First-principles data

At the one-shot HSE06 on r²SCAN+rVV10 orbitals and geometries level, a freestanding (111)-oriented monoclinic HfO$_2$ (P21/c) thin film with a thickness of 5 cation layers (4 H$_2$O(ads) per side per cell, cell area 49 Å²) (remark: not checked against measurements; sensitive to the arrangement of H) shows a change in ionisation energy from the bare film (from the bulk band edge, mean of both faces) of -1.06 eV.

At the r²SCAN+rVV10//rev-vdW-DF2 level, the reaction Al(dmap)I* → Al(dmap)* + I* on Al-terminated θ-CuAl2(001) (dmap: 1-dimethylamino-2-propoxide) (remark: the same calculation in rev-vdW-DF2 missed its lab check) shows an activation barrier from the adsorbed reactant of 0.38 eV.

According to r²SCAN+rVV10, the in-layer Se interstitial in free-standing GaSe monolayer has a most stable charge with Fermi level in mid gap of 0.00 e.

At the transition-state theory on rev-vdW-DF2//r²SCAN+rVV10 level, the reaction HfCp2Cl2 → Hf(C5H5)2Cl* + Cl* (HfCp2Cl2 = dichlorobis(cyclopentadienyl)hafnium) at a full inhibitor layer of (dimethylamino)trimethylsilane (bound by SiMe3(NMe2) → SiC5H14N* + ½ H2; 2.0 per nm²) on pristine W(110) (1.48 nm² supercell, gas pressure 10 Pa) (remark: not checked against measurements; its electronic state is in doubt; the inhibitors move aside, over an unknown barrier; with estimated vibrations) shows a log10 of the rate constant of the reaction from the adsorbed state in s⁻¹ (250 °C) of 1.3.

According to HISS, a Si dangling bond backed by two Si and one O near the SiO$_2$/Si$_{0.75}$Ge$_{0.25}$(001) interface, with the Si$_{0.75}$Ge$_{0.25}$ strained to Si (0.8 Å deep in Si$_{0.75}$Ge$_{0.25}$, measured from interface 2) (remark: one site in one model; the same calculation in HSE06 failed its lab check on Si and SiC) has a transition level above valence band of Si0.75Ge0.25 (+1/0) of 0.42 eV.

At the rev-vdW-DF2 level, the reaction AlH3Cl* + TaCl4* → TaHCl4* + AlH2Cl* on Al-terminated Al3Ta(110) (remark: this method puts whole depositions too far uphill; the program warned about an electronic state) shows a reaction energy (each species adsorbed separately) of 0.20 eV.

According to HSE06, erbium replacing silicon in ordered Ge$_{0.25}$Si$_{0.75}$ [P-4m2] (ordered alloy, 2g site coordinated by 2 Si and 2 Ge, mean distance 2.38 Å) (remark: a further charge may be stable; this method missed its lab check) has a highest stable charge of 1 e and a lowest stable charge of -1 e.

At the a collision-limit estimate on CCSD(T)//PBE0-D3(BJ) level, the gas-phase reaction [Cu(OAc)]2 → 2 Cu(OAc) (remark: not checked against measurements) shows a log10 of an upper bound on the high-pressure rate constant in s⁻¹ (200 °C) of -22.1, a log10 of an upper bound on the high-pressure rate constant in s⁻¹ (300 °C) of -14.8 and a log10 of an upper bound on the high-pressure rate constant in s⁻¹ (400 °C) of -9.6.

According to HSE06 on r²SCAN+rVV10 geometries, Y/Mo co-doped tetragonal ZrO$_2$ (P42/nmc) with 12.5% Y and 6.25% Mo on the cation sites (unstressed, disorder represented by a single Zr$_{26}$Y$_4$Mo$_2$O$_{64}$ quasirandom cell) (remark: not checked against measurements) has a calculated band gap (counting any defect levels) of 3.69 eV.

At the PBE0-D3(BJ) level, the gas-phase reaction SnF4 → SnF3 + F shows a bond dissociation enthalpy at 298 K of 429.2 kJ/mol and a reaction entropy at 298 K and 1 bar of 150 J/(mol K).

According to HSE06, As_S defect in a free-standing 1T-SnS$_2$ monolayer (remark: the defect holds the carrier little better than the perfect sheet does; the same atoms are lower as another defect; such values missed their lab check) has a transition level above valence band (+2/+1) of 0.08 eV, a transition level below conduction band (+2/+1) of 2.45 eV and a transition level relative to the vacuum level (+2/+1) of -7.37 eV.

According to optB88-vdW//rev-vdW-DF2, an adsorbed layer of CN on Si-terminated TaSi$_2$(10-12) (A = 1.53 nm²) (remark: not checked against measurements; the surface itself rearranges; lies above a mixture of thinner and denser layers in rev-vdW-DF2) has a mean formation energy per adsorbate (7.9 per nm², against CH4(g), NH3(g) and H2(g)) of 2.25 eV.